DFT results

When wolframite-type ScNbO4 (space group P2/c) (+2% biaxial strain in the (001) plane) is calculated with DFT-r2SCAN, the lowest optical phonon at the zone centre (negative if imaginary) is 132.7 cm⁻¹, the mean electronic relative permittivity is 4.952 and the long-wavelength refractive index (mean over directions) is 2.225.

When Hf5InPt4 (space group C2/m) is calculated with MACE-MPA-0 (machine-learned potential), the shear modulus (Hill average) is 35.75 GPa, the Young's modulus (Hill average) is 97.08 GPa, the highest zone-centre vibration of the computed cell is 149.9 cm⁻¹, the energy of mixing from Hf3Pt2 and In3Pt2 in the P-3m1 structure is -84.97 meV/atom, the Poisson's ratio (Hill average) is 0.358 and the longitudinal speed of sound in a polycrystal is 3.396 km/s.

We ran DFT-r2SCAN on Rb2HgGeSe4 (space group I-42m) (-1% biaxial strain in the (100) plane) and found that its energy relative to the unstrained cell is 1.100 meV/atom and its mean in-plane stress, positive in tension is -0.592 GPa.

When Hg7Se6Te (space group R3m, no. 160) (at 1 GPa) is calculated with Stillinger-Weber (force field) (remark: without LO-TO splitting), the highest zone-center phonon is 218 cm-1.

When KSnBr3 (space group R3c) is calculated with DFT-PBEsol, the electron effective mass is 0.42 m_e.

When Fe7Al2 (space group P-3m1) is calculated with MACE-MPA-0 (machine-learned potential), the elastic constant C44 is 70.48 GPa, the Poisson's ratio (Hill average) is 0.297, the longitudinal speed of sound in a polycrystal is 6.434 km/s, the transverse speed of sound in a polycrystal is 3.455 km/s and the elastic Debye temperature is 500.9 K.

When Cd5PbS6 (space group R3, no. 146) is calculated with DFT-HSE06 (remark: without LO-TO splitting), the highest zone-center phonon is 306 cm-1.

When Al6AsP3Sb2 (space group P3m1, no. 156) is calculated with DFT-PBEsol, the lowest optical phonon at the zone centre (negative if imaginary) is 37.58 cm⁻¹, the mean lattice thermal conductivity at 300 K is 21.79 W/(m K), the lattice thermal conductivity across the c axis at 300 K is 27.55 W/(m K) and the mean lattice thermal conductivity at 300 K with a single isotope of each element is 21.99 W/(m K).

When Mo3Sn (space group P4/mmm) is calculated with LDA (VWN), the density of states within about 0.2 eV of the Fermi level is 1.093 states/eV per atom and the mean Fermi velocity is 3.698 10⁵ m/s.

We ran DFT-PBEsol on Al2As3Ga2Sb (space group C2, no. 5) (-3% biaxial strain in the (001) plane, other dimensions held) (remark: without LO-TO splitting) and found that its highest zone-center phonon is 380 cm-1.

We ran DFT-HSE06 on Ag2S2Sr (space group I4_1/amd, no. 141) (-1% uniaxial strain along [110]) and found that its lowest optical phonon at the zone centre (negative if imaginary) is 19.67 cm⁻¹.

We ran DFT-PBEsol on PbZn3Se2Te2 (space group Cm) and found that its theoretical band gap is 0.8 eV.